First-principles data

GeS, atomically thin sheet, with the lattice vectors of GeSe by WC → ionisation energy 5.29 eV
SnS2, atomically thin sheet, +3% equibiaxial in-plane strain by HSE06@PBE → ionisation energy 7.56 eV
MoSeTe, atomically thin sheet by LAK (remark: doubtful) → ionisation energy 4.76 eV
HfZrS2Se2, atomically thin sheet by PBE0@PBE → ionisation energy 6.72 eV
GeBiInTe4, atomically thin sheet by HSE06@PBE (remark: doubtful) → ionisation energy 5.49 eV
GaSe, atomically thin sheet by DFT (LDA) → ionisation energy 5.89 eV
GeBi2Se2Te2, atomically thin sheet by HSE06@PBE (remark: doubtful) → ionisation energy 5.41 eV
HfZrN2Br2, atomically thin sheet, uniaxial strain of +6% in the sheet plane, transverse to the shortest primitive vector by DFT-r2SCAN (remark: doubtful) → ionisation energy 6.60 eV
Mo2SSe3, sheet, +1.6% uniaxial strain along a shortest lattice vector by DFT-PBEsol (remark: doubtful) → ionisation energy 5.36 eV
Mg2SnBr6, atomically thin sheet by HSE06@PBE → ionisation energy 6.94 eV
Sb2SeTe2, atomically thin sheet, +3% equibiaxial in-plane strain by DFT-PBEsol (remark: doubtful) → ionisation energy 5.63 eV
InSbTe3, atomically thin sheet, -3% equibiaxial in-plane strain by DFT-r2SCAN → ionisation energy 5.00 eV
MoWTe4, atomically thin sheet by DFT-PBE → ionisation energy 4.78 eV
CoCl2, sheet, +4% uniaxial strain along a shortest lattice vector by DFT-r2SCAN → ionisation energy 7.02 eV
HfSSe, atomically thin sheet by HSE06@PBE → ionisation energy 6.20 eV
ZrTiSn2S8, sheet, +1% biaxial strain in its plane by DFT-PBE → ionisation energy 6.54 eV